Simulation summary

Crystal  Symmetry  Case  Theory  Remark  Result
RhSi (rhodium silicide)  No. 62  Ir dissolved, Δμi ≤ 0 and vacancy E_f ≥ 0 as the only bounds on the rich limits, no limits from other compounds  optB86b-vdW on r2SCAN geometries  not checked against measurements  Rh-rich equilibrium activation enthalpy of interstitial diffusion, with its most stable site as the zero of energy 3.85 eV; Si-rich equilibrium activation enthalpy of interstitial diffusion, with its most stable site as the zero of energy 5.42 eV
ZrSi2 (zirconium silicide)  No. 63  Mo dissolved, Δμi ≤ 0 and vacancy E_f ≥ 0 as the only bounds on the rich limits, no limits from other compounds  RPBE on r2SCAN geometries  not checked against measurements  Zr-rich equilibrium activation enthalpy of interstitial diffusion, with its most stable site as the zero of energy 3.43 eV; Si-rich equilibrium activation enthalpy of interstitial diffusion, with its most stable site as the zero of energy 4.13 eV